Calculated properties

(001) superlattice composed of the perovskites CaTiO3 and CaZrO3, m = 1, n = 1 alternating cation planes, zero-stress cell, space group P21, pseudocubic axes with a ≤ b, one domain, 0 K, fixed strain by GGA-PBEsol (remark: the same calculation in r2SCAN+rVV10 missed its lab check; the cell is polar, so this may be a frozen ferroelectric's response; r2SCAN+rVV10 overestimates undoped CaTiO3's permittivity) → secant permittivity along the layer normal between ±1 MV/cm 50.0, field-induced out-of-plane polarization at 1 MV/cm 4.34 μC cm⁻², W_st (1 MV/cm, E ⊥ layers) 2.16 J/cm³
rutile TiO2 with 1 Pb for Ti and 2 interstitial H in 16 formula units, lowest arrangement found, stress-free, space group P1, the ideal rutile cell's axes a ≤ b, single domain at 0 K and fixed strain by r2SCAN+rVV10 with PBEsol's Born charges and ε∞ (remark: this method missed its lab check; the rutile cell can't hold a distortion that may lower it; undoped rutile TiO2 comes out much too soft) → effective k value along c over ±1 MV/cm 158, induced dipole moment per unit volume at 1 MV/cm along +c or −c, whichever is dielectrically stiffer 12.52 μC cm⁻², stored energy density at 1 MV/cm along c (stiffer field polarity) 5.92 J/cm³, field-induced polarisation along c at 1 MV/cm, softer sense 15.32 μC cm⁻², stored energy density W at E = 1 MV/cm (E ∥ c, softer sense) 7.71 J/cm³
Mg/La co-doped BaTiO3 perovskite (1 Mg replacing Ti and 2 La replacing Ba per 8 f.u.), most stable arrangement identified, unstressed, Cm (No. 8), pseudo-cubic frame a ≤ b ≤ c, mechanically clamped monodomain at 0 K by GGA-PBEsol (remark: the same calculation in r2SCAN+rVV10 missed its lab check; functionals disagree on whether it's polar; seems to include a switch that may be irreversible; the cell is polar, so this may be a frozen ferroelectric's response) → ε_r along a between E = −1 and +1 MV/cm 187, ΔP_a at E = 1 MV/cm (stiffer polarity) 12.43 μC cm⁻², energy storage density (ESD) at 1 MV/cm in the stiffer of the ±a directions 4.64 J/cm³, ΔP_a at E = 1 MV/cm (softer polarity) 20.57 μC cm⁻², energy storage density at 1 MV/cm along the a axis, in the softer sense 4.63 J/cm³
(001) superlattice composed of the perovskites BaTiO3 and BaSnO3, 1 and 1 cation planes in turn, stress-free, space group Amm2, pseudocubic axes a ≤ b, single domain at 0 K and fixed strain by r2SCAN+rVV10 with PBEsol's Born charges and ε∞ (remark: this method missed its lab check) → secant permittivity along the layer normal between ±1 MV/cm 25.9, field-induced out-of-plane polarization at 1 MV/cm 2.20 μC cm⁻², W_st (1 MV/cm, E ⊥ layers) 1.10 J/cm³
anatase-type TiO2 containing 1 interstitial H and 1 Ti-site Er for every 16 formula units, lowest-energy arrangement found, relaxed stress-free, SG Pm, a ≤ b per the ideal anatase lattice, single domain at 0 K with strain fixed by GGA-PBEsol (remark: the same calculation in r2SCAN+rVV10 missed its lab check) → ε_r along a between E = −1 and +1 MV/cm 59.1, induced polarization along the a axis at E = 1 MV/cm 5.14 μC cm⁻², energy storage density at 1 MV/cm along the a axis 2.54 J/cm³
perovskite BaZrO3 with 1 Sc and 1 Ta both substituting for Zr per 8 formula units, minimum-energy arrangement found, unstressed, SG P4/mmm, axes of the pseudocubic cell labeled a ≤ b ≤ c, single domain, T = 0 K, fixed strain by r2SCAN+rVV10 with PBEsol's Born charges and ε∞ (remark: not checked against measurements; its symmetry isn't settled) → relative permittivity ε_r in the b direction from the D–E chord between ±1 MV/cm 53.0, P_ind along b at 1 MV/cm 4.61 μC cm⁻², ESD at 1 MV/cm along b 2.27 J/cm³
RP-phase Sr4Ti3O10 with 4 Ba_Sr per 2 f.u., lowest arrangement found, stress-free, space group Fmm2, the ideal Ruddlesden-Popper cell's axes a ≤ b, single domain at 0 K and fixed strain by GGA-PBEsol (remark: the same calculation in r2SCAN+rVV10 missed its lab check; functionals disagree on whether it's polar; seems to include a switch that may be irreversible; the cell is polar, so this may be a frozen ferroelectric's response) → relative permittivity ε_r in the b direction from the D–E chord between ±1 MV/cm 206, induced dipole moment per unit volume along b at 1 MV/cm (dielectrically stiffer sense) 8.57 μC cm⁻², stored energy density U under an electric field of 1 MV/cm in the less polarizable sense along b 3.55 J/cm³, induced dipole moment per unit volume at 1 MV/cm along the dielectrically softer sense of b 27.82 μC cm⁻², stored energy density at 1 MV/cm along the b axis for the softer field polarity 3.80 J/cm³
(001)-oriented rock-salt MgO/ZnO superlattice, 2 and 1 cation planes alternating, σ = 0, space group I4/mmm, pseudocubic a ≤ b, monodomain, T = 0 K, strain held fixed by r2SCAN+rVV10 with PBEsol's Born charges and ε∞ (remark: not checked against measurements; r2SCAN+rVV10 misses the rise in permittivity seen in real (Be,Mg)O films) → secant permittivity along the layer normal between ±1 MV/cm 12.3, field-induced out-of-plane polarization at 1 MV/cm 1.00 μC cm⁻², W_st (1 MV/cm, E ⊥ layers) 0.50 J/cm³
rutile TiO2 with 2 Ti replaced by In and 1 by W in a supercell of 16 formula units, minimum-energy configuration among those tried, relaxed to σ = 0, SG P1, ideal rutile axes a ≤ b, one domain, 0 K, constant strain by r2SCAN+rVV10 with PBEsol's Born charges and ε∞ (remark: this method missed its lab check; the rutile cell can't hold a distortion that may lower it; undoped rutile TiO2 comes out much too soft) → effective k value along c over ±1 MV/cm 195, induced dipole moment per unit volume at 1 MV/cm along +c or −c, whichever is dielectrically stiffer 15.66 μC cm⁻², stored energy density at 1 MV/cm along c (stiffer field polarity) 7.39 J/cm³, field-induced polarisation along c at 1 MV/cm, softer sense 18.77 μC cm⁻², stored energy density W at E = 1 MV/cm (E ∥ c, softer sense) 9.42 J/cm³
perovskite BaTiO3 with 2 Na substituting for Ba and 1 O vacancy per 8 formula units, most favorable arrangement found, cell and ions relaxed, space group Pm, pseudo-cubic axes with a ≤ b ≤ c, monodomain fixed-strain response at 0 K by DFT-LDA (remark: the same calculation in r2SCAN+rVV10 missed its lab check; the cell is polar, so this may be a frozen ferroelectric's response) → ε_r along a between E = −1 and +1 MV/cm 166, induced polarization along the a axis at E = 1 MV/cm 14.60 μC cm⁻², energy storage density at 1 MV/cm along the a axis 5.38 J/cm³
perovskite compound KTaO3, (111) film at 0% biaxial strain, space group Pm-3m, pseudocubic axes a ≤ b ≤ c, single domain at 0 K and fixed strain by GGA-PBEsol (remark: the same calculation in r2SCAN+rVV10 missed its lab check; the soft mode is very sensitive to the pseudopotentials) → large-signal out-of-plane permittivity over ±1 MV/cm 185, induced polarization along the film normal at E = 1 MV/cm 16.28 μC cm⁻², stored energy density U (E = 1 MV/cm, out of plane) 6.55 J/cm³
Be-doped rock-salt MgO (8 Be replacing Mg in 16 formula units), single stress-free SQS, space group P1, pseudocubic axes a ≤ b ≤ c, single-domain response at 0 K and constant strain by GGA-PBEsol (remark: not checked against measurements; the rock-salt cell is probably only metastable; the rock-salt cell is far from its ideal form; r2SCAN+rVV10 misses the rise in permittivity seen in real (Be,Mg)O films) → ε_r along a between E = −1 and +1 MV/cm 9.75, ΔP_a at E = 1 MV/cm (stiffer polarity) 0.77 μC cm⁻², energy storage density (ESD) at 1 MV/cm in the stiffer of the ±a directions 0.39 J/cm³, ΔP_a at E = 1 MV/cm (softer polarity) 0.78 μC cm⁻², energy storage density at 1 MV/cm along the a axis, in the softer sense 0.39 J/cm³
Na/Nb co-doped SrTiO3 perovskite (1 Na replacing Sr and 1 Nb replacing Ti per 8 f.u.), one quasi-random cell, stress-free, space group Cm, pseudocubic axes a ≤ b ≤ c, single domain at 0 K and fixed strain by DFT-LDA (remark: the same calculation in r2SCAN+rVV10 missed its lab check; seems to include a switch that may be irreversible; the cell is polar, so this may be a frozen ferroelectric's response; omits the quantum motion that keeps real SrTiO3 non-polar) → effective k value along c over ±1 MV/cm 212, induced dipole moment per unit volume at 1 MV/cm along +c or −c, whichever is dielectrically stiffer 10.24 μC cm⁻², stored energy density at 1 MV/cm along c (stiffer field polarity) 4.47 J/cm³, field-induced polarisation along c at 1 MV/cm, softer sense 27.12 μC cm⁻², stored energy density W at E = 1 MV/cm (E ∥ c, softer sense) 9.10 J/cm³
Na/F co-doped SrZrO3 perovskite (1 Na replacing Sr and 1 F replacing O per 8 f.u.), most favorable arrangement found, cell and ions relaxed, space group Pm, pseudo-cubic axes with a ≤ b ≤ c, monodomain fixed-strain response at 0 K by r2SCAN+rVV10 with PBEsol's Born charges and ε∞ (remark: not checked against measurements; the cell is polar, so this may be a frozen ferroelectric's response) → ε_r along a between E = −1 and +1 MV/cm 35.1, ΔP_a at E = 1 MV/cm (stiffer polarity) 3.00 μC cm⁻², energy storage density (ESD) at 1 MV/cm in the stiffer of the ±a directions 1.58 J/cm³
(001) superlattice composed of the perovskites SrTiO3 and SrHfO3, 3/1 superlattice, fully relaxed, space group Pc, pseudocubic axes with a ≤ b, single domain, 0 K, clamped strain by GGA-PBEsol (remark: the same calculation in r2SCAN+rVV10 missed its lab check; functionals disagree on how polar it is; the cell is polar, so this may be a frozen ferroelectric's response; its symmetry isn't settled; omits the quantum motion that keeps real SrTiO3 non-polar) → secant permittivity along the layer normal between ±1 MV/cm 84.4, field-induced polarization under 1 MV/cm applied normal to the layers, in the stiffer field sense 7.23 μC cm⁻², U at 1 MV/cm along the stacking direction, stiffer polarity 3.54 J/cm³, polarization response to 1 MV/cm along the superlattice normal, in the softer sense 7.54 μC cm⁻², U_e at 1 MV/cm, field normal to the layers in the softer sense 3.74 J/cm³
rutile TiO2 with 3 Ti replaced by V and 1 by Li in a supercell of 16 formula units, minimum-energy configuration among those tried, relaxed to σ = 0, SG P1, ideal rutile axes a ≤ b, one domain, 0 K, constant strain by r2SCAN+rVV10 with PBEsol's Born charges and ε∞ (remark: this method missed its lab check; functionals disagree on whether it's polar; the cell is polar, so this may be a frozen ferroelectric's response; undoped rutile TiO2 comes out much too soft) → effective k value along c over ±1 MV/cm 182, induced dipole moment per unit volume at 1 MV/cm along +c or −c, whichever is dielectrically stiffer 12.19 μC cm⁻², stored energy density at 1 MV/cm along c (stiffer field polarity) 5.60 J/cm³, field-induced polarisation along c at 1 MV/cm, softer sense 19.81 μC cm⁻², stored energy density W at E = 1 MV/cm (E ∥ c, softer sense) 10.19 J/cm³
rutile TiO2 with 4 V for Ti and 1 Ti vacancy in 16 formula units, lowest arrangement found, stress-free, space group C2, the ideal rutile cell's axes a ≤ b, single domain at 0 K and fixed strain by DFT-LDA (remark: the same calculation in r2SCAN+rVV10 missed its lab check; functionals disagree on how polar it is; seems to include a switch that may be irreversible; the cell is polar, so this may be a frozen ferroelectric's response; undoped rutile TiO2 comes out much too soft) → relative permittivity ε_r in the b direction from the D–E chord between ±1 MV/cm 194, induced dipole moment per unit volume along b at 1 MV/cm (dielectrically stiffer sense) 14.60 μC cm⁻², stored energy density U under an electric field of 1 MV/cm in the less polarizable sense along b 6.48 J/cm³, induced dipole moment per unit volume at 1 MV/cm along the dielectrically softer sense of b 19.59 μC cm⁻², stored energy density at 1 MV/cm along the b axis for the softer field polarity 6.50 J/cm³
La/N co-doped BaTiO3 perovskite (1 La replacing Ba and 1 N replacing O per 8 f.u.), most stable arrangement identified, unstressed, Cm (No. 8), pseudo-cubic frame a ≤ b ≤ c, mechanically clamped monodomain at 0 K by GGA-PBEsol (remark: the same calculation in r2SCAN+rVV10 missed its lab check; seems to include a switch that may be irreversible; the cell is polar, so this may be a frozen ferroelectric's response) → relative permittivity ε_r in the b direction from the D–E chord between ±1 MV/cm 242, induced dipole moment per unit volume along b at 1 MV/cm (dielectrically stiffer sense) 7.68 μC cm⁻², stored energy density U under an electric field of 1 MV/cm in the less polarizable sense along b 3.46 J/cm³, induced dipole moment per unit volume at 1 MV/cm along the dielectrically softer sense of b 35.06 μC cm⁻², stored energy density at 1 MV/cm along the b axis for the softer field polarity 9.55 J/cm³
Ruddlesden-Popper phase Ba5Hf4O13, stress-free, space group Ccce, the ideal Ruddlesden-Popper cell's axes a ≤ b, single domain at 0 K and fixed strain by DFT-LDA (remark: not checked against measurements; its symmetry isn't settled) → relative permittivity ε_r in the b direction from the D–E chord between ±1 MV/cm 40.7, P_ind along b at 1 MV/cm 3.52 μC cm⁻², ESD at 1 MV/cm along b 1.75 J/cm³
(001) superlattice composed of the perovskites SrZrO3 and BaZrO3, 1 and 1 cation planes alternating, σ = 0, space group P21/m, pseudocubic a ≤ b, monodomain, T = 0 K, strain held fixed by DFT-LDA (remark: not checked against measurements) → secant permittivity along the layer normal between ±1 MV/cm 39.6, field-induced out-of-plane polarization at 1 MV/cm 3.42 μC cm⁻², W_st (1 MV/cm, E ⊥ layers) 1.71 J/cm³
perovskite BaTiO3 with 1 Mg substituting for Ti and 1 O vacancy per 8 formula units, most stable arrangement identified, unstressed, Cm (No. 8), pseudo-cubic frame a ≤ b ≤ c, mechanically clamped monodomain at 0 K by DFT-LDA (remark: the same calculation in r2SCAN+rVV10 missed its lab check; seems to include a switch that may be irreversible; the cell is polar, so this may be a frozen ferroelectric's response) → relative permittivity ε_r in the b direction from the D–E chord between ±1 MV/cm 156, induced dipole moment per unit volume along b at 1 MV/cm (dielectrically stiffer sense) 7.83 μC cm⁻², stored energy density U under an electric field of 1 MV/cm in the less polarizable sense along b 3.19 J/cm³, induced dipole moment per unit volume at 1 MV/cm along the dielectrically softer sense of b 19.67 μC cm⁻², stored energy density at 1 MV/cm along the b axis for the softer field polarity 3.04 J/cm³
perovskite SrZrO3 with 2 In substituting for Zr and 1 O vacancy per 8 formula units, most favorable arrangement found, cell and ions relaxed, space group Pm, pseudo-cubic axes with a ≤ b ≤ c, monodomain fixed-strain response at 0 K by r2SCAN+rVV10 with PBEsol's Born charges and ε∞ (remark: not checked against measurements) → ε_r along a between E = −1 and +1 MV/cm 30.5, induced polarization along the a axis at E = 1 MV/cm 2.62 μC cm⁻², energy storage density at 1 MV/cm along the a axis 1.30 J/cm³
perovskite BaZrO3 with 1 N and 1 F both substituting for O per 8 formula units, most stable configuration found, relaxed to zero stress, Pmm2, a_pc ≤ b_pc ≤ c_pc, single-domain at 0 K, fixed strain by GGA-PBEsol (remark: not checked against measurements; its symmetry isn't settled) → effective k value along c over ±1 MV/cm 55.8, induced dipole moment per unit volume along c in a 1 MV/cm field 4.85 μC cm⁻², c-axis energy storage density (ESD) at 1 MV/cm 2.41 J/cm³
In/F co-doped SrHfO3 perovskite (1 In replacing Hf and 1 F replacing O per 8 f.u.), most favorable arrangement found, cell and ions relaxed, space group P1, pseudo-cubic axes with a ≤ b ≤ c, monodomain fixed-strain response at 0 K by GGA-PBEsol (remark: not checked against measurements) → effective k value along c over ±1 MV/cm 29.3, induced dipole moment per unit volume along c in a 1 MV/cm field 2.51 μC cm⁻², c-axis energy storage density (ESD) at 1 MV/cm 1.25 J/cm³
anatase cell of 12 TiO2 units with 4 of its Ti sites occupied by V and 1 left vacant, most stable configuration found, cell and ions fully relaxed, P1 symmetry, ideal anatase axes (a ≤ b), single-domain response at fixed strain, T = 0 K by GGA-PBEsol (remark: the same calculation in r2SCAN+rVV10 missed its lab check; the cell is polar, so this may be a frozen ferroelectric's response) → ε_r along a between E = −1 and +1 MV/cm 69.1, ΔP_a at E = 1 MV/cm (stiffer polarity) 5.51 μC cm⁻², energy storage density (ESD) at 1 MV/cm in the stiffer of the ±a directions 2.56 J/cm³, ΔP_a at E = 1 MV/cm (softer polarity) 6.54 μC cm⁻², energy storage density at 1 MV/cm along the a axis, in the softer sense 3.07 J/cm³
BaZrO3 (perovskite, 8 f.u.) with Sc-for-Zr substitution (×1) and interstitial H (×1), most favorable arrangement found, cell and ions relaxed, space group Pm, pseudo-cubic axes with a ≤ b ≤ c, monodomain fixed-strain response at 0 K by DFT-LDA (remark: not checked against measurements) → relative permittivity ε_r in the b direction from the D–E chord between ±1 MV/cm 46.6, induced dipole moment per unit volume along b at 1 MV/cm (dielectrically stiffer sense) 4.02 μC cm⁻², stored energy density U under an electric field of 1 MV/cm in the less polarizable sense along b 1.99 J/cm³, induced dipole moment per unit volume at 1 MV/cm along the dielectrically softer sense of b 4.05 μC cm⁻², stored energy density at 1 MV/cm along the b axis for the softer field polarity 2.02 J/cm³